When MgHgZn2Te4 (space group R3m) is calculated with optB88-vdW, the hole mass (harmonic mean over directions) is 0.140 m_e.
When RbAuS2O8 (space group P-1, no. 2) is calculated with DFT-r2SCAN, the formation energy is -1.34 eV per atom.
When β-GaS (space group P63/mmc) is calculated with rVV10 (remark: without LO-TO splitting), the highest zone-center phonon is 343 cm⁻¹. Measurements on it find a highest zone-centre phonon of 360.7 cm⁻¹ (β, 298 K, A1g mode, Raman).
We ran DFT-r2SCAN on Hf5Pt3 (space group P-4m2, no. 115) (under uniaxial strain of +3% in the [001] direction) and found that its volume is 18.8 Å³ per atom.
We ran MACE-MPA-0 (machine-learned potential) on Cs4TlBr5 (space group I4, no. 79) ((001)-plane biaxial strain: +1%) and found that its volume is 48.6 Å³ per atom.
We ran DFT-HSE06 on MgHg2ZnTe4 (space group P-4m2, no. 115) (cell parameters taken from CdHg2ZnTe4) (remark: without LO-TO splitting) and found that its highest zone-center phonon is 268 cm⁻¹.
We ran LDA (VWN) on ScYAlN3 (space group P-3m1, no. 164) and found that its calculated band gap is 0.17 eV.
When YMnSi (space group P4/nmm) (on the lattice of LaMnSi) is calculated with rVV10, the density of states within about 0.2 eV of the Fermi level is 0.664 states/eV per atom, the spin polarisation near the Fermi level is -53.51 % and the largest spin moment on one atom is 2.026 μB.